Simulation summary

WTe$_2$O$_7$ (Pmn2$_1$) by r²SCAN+D4 (remark: without LO-TO splitting) -> top zone-centre optical mode 945 1/cm
HfZrB4 (P6/mmm) by r2SCAN meta-GGA -> mean atomic volume 10.1 Å^3/atom